Computed values

* orthorhombic GeSe, Be dopant on a Ge site, in the growth that favours it most, with chemical potentials relative to the elements of -1.44 eV for Be and 0 eV for Ge: r²SCAN+rVV10 with HSE06 band edges (remark: the defect may not keep this charge in a larger cell; not checked against measurements) E_form at the VBM (q = +2) 1.83 eV, E_form at the VBM (q = +1) 1.54 eV
* α-cristobalite SiO2(101) with a single-silanol density of 4.9 nm⁻², reaction O-H* + La(iPrCp)3 → O-La(iPrCp)2* + iPrCpH (first ligand exchange), 1.63 nm² cell: r²SCAN+rVV10 (remark: not checked against measurements) pre-reaction adsorption energy (negative = energetically favorable) -1.76 eV, reaction energy with reactants and products at infinite separation -0.37 eV, reaction energy from separated reactants to separated products at the most favorable site found -1.12 eV, ΔE (separated reactants → adsorbed products, before desorption) -1.62 eV, desorption energy of the gaseous byproduct 1.25 eV
* ordered Hf0.5Zr0.5O2 (Pc, #7), complex formed by an Y dopant on a Zr site and an Y dopant on a Zr site, polar orthorhombic phase, Hf and Zr in alternate (001) planes, charge -1, spin 1/2, about C1 symmetry, nucleus: O with 2 Hf at 2.09 to 2.12 Å and 1 Zr at 2.22 Å, 2.71 Å from the atom with the most spin: HSE06 (remark: this charge is never the stable one) ¹⁷O HFC principal value Aii (lowest in magnitude) 0.41 MHz, ¹⁷O HFC principal value Aii (second largest in magnitude) 0.68 MHz, ¹⁷O principal hyperfine coupling constant (largest in magnitude) -26.5 MHz, A_iso^core(¹⁷O) 7.58 MHz
* amorphous ternary oxide containing indium and zinc in a mole ratio of 1 to 3, Zn atom (bonded to 3 O; to 4 O without the defect; 1.55 Å from the defect) at an O vacancy (charge 0; the missing O was bonded to 1 In and 3 Zn; nearest metals Zn at 1.6 Å, Zn at 1.8 Å, Zn at 1.8 Å, In at 2.6 Å and Zn at 3.1 Å): LAK on r²SCAN geometries (remark: such values missed their lab check; a learned potential made the glass) ⁶⁷Zn quadrupolar coupling constant C_Q 13.8 MHz
* Cl-covered Ge(001)-2×1, reaction BH3(g) + Cl* → BH2* + HCl(g) (exchange with a surface group; the two bonds swap partners) at a surface Sn atom next to Ge, 2.56 nm² cell: RPBE//r²SCAN+rVV10 (remark: not checked against measurements) ΔE_ads before reaction (negative if bound) 0.29 eV, energy of the separated products relative to the separated reactants 0.37 eV
* fluorinated α-Al2O3 (0001) surface with an F coverage of 15.3 nm⁻², ligand transfer F* + Si(CH3)3(OCH3) → OCH3* + SiF(CH3)3, which hands OCH3 to a top Al atom (originally bonded to 3 O and 3 F), 1.37 nm² cell: HSE06-D3(BJ)//r²SCAN+rVV10 (remark: r2SCAN+rVV10 missed its lab check on barriers; a surface atom is also pulled from its site) activation energy from the adsorbed state 2.58 eV, ETS − E_separated reactants 2.08 eV, activation energy of the reverse reaction, measured from the adsorbed products 0.75 eV
* polar orthorhombic (Pca21) Hf0.5Zr0.5O2 with Ca on 6.25% of the cation sites and compensating vacancies on 3.12% of the O sites, clamped to the polar phase's (001) plane at -2% biaxial strain, in its own lowest orientation, one quasi-random Hf15Zr15Ca2O62 cell: LDA (remark: not checked against measurements) relative energy with respect to the ferroelectric Pca2_1 film -25.1 meV per formula unit
* a-InGaZnO4 (6.9 OH/nm²), band of the Ga-O stretch of O bonded to two Ga and two Zn (one mode per cell) at the reacting site before the step O-H* + O-ZnEt* → (O)2Zn* + C2H6 (earlier: ZnEt2 binds at O-H and loses Et as C2H6), 1.2 nm² cell: r²SCAN+rVV10 (remark: such values missed their lab check in r2SCAN+rVV10; one small patch, and a learned potential made the glass; less sure, as it couples to atoms that were held) ν̃_harm 513 cm-1